Crystal, Space group, Case, experiment, Method, Remark, Result
Co6FeMn, P4/mmm, -1.6% biaxial strain in the (110) plane, -, GGA-PBEsol, doubtful, net spin moment 0.88 μ_B/atom
AgK2S4V, Fddd, -, -, revPBE, -, theoretical bandgap energy 1.34 eV
B20 MnSi, P213, -1.2% uniaxial strain along [110], unstrained MnSi (P213): saturation moment per atom 0.2 μB (below Curie temperature), GGA-PBEsol, -, net spin moment 0.45 μ_B/atom
O5Ta2, Cmmm, -3% biaxial strain in the (001) plane, -, GGA-PBE, doubtful, reciprocal of the direction-averaged inverse hole effective mass 2.181 m₀